We ran PBEsol on InPbI3 [Cmcm] and found that its volume is 39.1 Å³/atom. When TaIrCo2 [P4/mmm] is calculated with PBEsol, the resistivity times mean free path, ρλ (in the basal plane) is 10.91 10⁻¹⁶ Ω m² and the resistivity times mean free path, ρλ (along c) is 8.503 10⁻¹⁶ Ω m². When NbSi [Cmmm] is calculated with PBEsol, the volume is 15.5 Å³/atom. We ran RPBE on Ni2In-type Mn2Sn (remark: doubtful) and found that its density of states within about 0.2 eV of the Fermi level is 0.555 states/eV per atom.